With r²SCAN+rVV10, we obtain for the reaction O-H* + [Cu(iPr-amd)]2 → O-Cu2(iPr-amd)* + HiPr-amd (first ligand exchange; iPr-amd = N,N'-diisopropylacetamidinato) on hydroxylated (0001) surface of α-Al$_{2}$O$_{3}$ with a bridging OH density of 15.3 nm⁻² (slab model with a 1.37 nm² lateral cell) (remark: not checked against measurements) a pre-reaction adsorption energy, negative when bound of -1.67 eV, a reaction energy with both reactants and products at infinite separation of 0.02 eV, an energy change from the separated reactants to the separated products, at the energetically preferred site found of -0.06 eV, a product-complex energy relative to the separated reactants (products adsorbed, not yet desorbed) of -0.48 eV and a desorption energy of the gas-phase product of 0.50 eV.